Compound, Space group, System, Method, Remark, Result
FePS3, C2/m, -2.4% biaxial strain in the (001) plane, optB88-vdW, not the ground state, calculated E_g^dir 0.228 eV
barium chromium antimonide (BaCrSb2), "I4/mmm, no. 139", at p = 6 GPa, DFT-PBE, -, magnetic moment 0.00 μB/atom
CsCNTe, Pnma, -, PBE+D3(BJ), doubtful: it includes the strain energy of another functional's geometry, ΔE_f -0.21 eV per atom
nickel aluminum silicide (Ni7Al2Si2), "P-6m2, no. 187", -, DFT-PBE, -, ΔE_f -0.48 eV per atom